Compound  Space group  Case  Method  Remark  Result  measured
SrMnO2  P63mc  -  r2SCAN+U  -  density 4.62 g/cm³  -
Li<sub>2</sub>MnFeO<sub>4</sub>  No. 2  -  r2SCAN+U  -  volume 9.0 Å³ per atom  -
LaNiCm2O6  P-1  -  r²SCAN  -  volume 14.0 Å³ per atom  -
Ba<sub>2</sub>La<sub>2</sub>Cu<sub>2</sub>HgSiO<sub>10</sub>  No. 42  -  r²SCAN  -  volume 14.4 Å³ per atom  -
Cs2Co2O5  P63  -  r2SCAN+U  -  largest atomic moment 2.80 μB; magnetisation 0.00 T; lead of parallel spins over the best other order -472 meV per magnetic atom  -
Li3AuS2  Ibam  -  HSE06+D3  -  calculated band gap 2.47 eV  -
SrMg2Br6  P-31m  -  HSE06+D3  -  calculated least direct gap 5.38 eV; density 3.92 g/cm³  -
BaNi4S4  Cmmm  -  r²SCAN  -  volume 19.6 Å³ per atom  -
A-site-ordered perovskite CaCu<sub>3</sub>Fe<sub>4</sub>O<sub>12</sub>  No. 204  j: 1.0, double counting: fixed, kelvin: 600  PBEsol+DMFT at 600 K with J = 1 eV and a fixed double counting, paramagnetic  -  paramagnet's gap by DMFT 0.0 eV; paramagnet's largest lasting local moment along one axis by DMFT 3.3 μB; largest instantaneous local moment along one axis by DMFT 3.52 μB  -
(NS<sub>2</sub>)(AsF<sub>6</sub>)  No. 12  -  r2SCAN+D4  -  net magnetic moment 0.00 μB per atom  -
Li2MnN2H2  Ima2  -  r2SCAN+rVV10  -  calculated band gap 1.97 eV  -
SiC  R-3m  -  GGA-PBE  -  density 3.13 g/cm³; energy above competing phases 71 meV/atom; cohesive energy 6.34 eV/atom  SiC (phase not stated): cohesive energy = 1180 kJ/mol, or 6.115 eV per atom; SiC (α (6H), P63mc): density = 3.2 g/cm³
KMoSe<sub>2</sub>  No. 65  -  HSE06  -  band gap by HSE06 0.39 eV  -
K<sub>2</sub>NaMnF<sub>6</sub>  No. 139  -  PBE0  -  band gap by PBE0 4.34 eV  -
Co<sub>8</sub>P  No. 139  -  r²SCAN  -  volume 10.7 Å³ per atom  -
Cs<sub>3</sub>PtH  No. 221  -  r2SCAN+rVV10  -  volume 33.9 Å³ per atom  -
alpha-PdCl2  Pnnm  -  r2SCAN+rVV10  -  density 4.38 g/cm³; energy above competing phases 36 meV/atom; cohesive energy 3.01 eV/atom  density = 4 g/cm³ (orthorhombic, 291 K); PdCl2 (phase not stated): cohesive energy = 2.83 eV per atom (heats of formation)
K2GeO3  Cmc21  -  r²SCAN  -  calculated least direct gap 3.89 eV  -
CuUBr<sub>4</sub>  No. 12  -  r2SCAN+rVV10  -  net magnetic moment 0.00 μB per atom  -
Cs<sub>2</sub>SbBr<sub>2</sub>Cl<sub>4</sub>  No. 123  -  r2SCAN+rVV10  the magnetic order is undecided  net magnetic moment 0.03 μB per atom  -
La2SiCl2  P-3m1  -  r²SCAN  -  volume 30.6 Å³ per atom  -
V6CoRh  Pm-3  -  r²SCAN  -  net magnetic moment 0.00 μB per atom  -
Ti<sub>5</sub>W<sub>4</sub>Os<sub>3</sub>Cu<sub>6</sub>  No. 99  -  GGA-PBE  -  formation energy -0.26 eV per atom  -
KAgAu<sub>2</sub>Se<sub>2</sub>  No. 15  -  HSE06  -  net magnetic moment 0.00 μB per atom  -
Rb<sub>2</sub>Al<sub>2</sub>Se<sub>3</sub>S  No. 1  -  r2SCAN+rVV10  -  net magnetic moment 0.00 μB per atom  -
VMoAl6  P4/mmm  no spin  r²SCAN  -  volume 14.7 Å³ per atom  -
RhAs<sub>2</sub>  No. 205  -  r²SCAN  -  density 7.95 g/cm³; energy above competing phases 158 meV/atom; cohesive energy 4.14 eV/atom; states at Fermi level 0.82 per eV per atom  RhAs2 (CoSb2 type, P21/c): density = 8.15 g/cm³ (X-ray density, X-ray diffraction)
Li<sub>2</sub>BeSe<sub>2</sub>  No. 115  -  HSE06  -  net magnetic moment 0.00 μB per atom  -
LiZnBN<sub>2</sub>  No. 119  -  the RPA on formation and cohesion (on PBEsol's orbitals)  -  formation energy by the RPA -0.65 eV per atom; cohesive energy by the RPA 4.18 eV per atom  -
InHf2NbO8  P1  compare: mixture  GGA-PBE  -  volume in PBE 11.96 Å³ per atom; formation energy in PBE -2.805 eV per atom  -
PdMoF<sub>6</sub>  No. 148  -  r2SCAN+U  -  net magnetic moment 0.00 μB per atom  -
MnTiO<sub>4</sub>  No. 88  -  r²SCAN  -  largest atomic moment 2.44 μB; magnetisation 0.00 T; lead of parallel spins over the best other order -14 meV per magnetic atom  -